crystal; space group; system; theory; E(ε) − E(0) [meV/atom]; axial stress under uniaxial loading (tensile positive) [GPa]
TaIrSi; F-43m; -4.5% uniaxial strain along [111]; BEEF-vdW; 31.75; -12.85
CsC2O2; No. 12; [010] axis strained uniaxially by +2.4%; PBEsol; 0.835; 0.590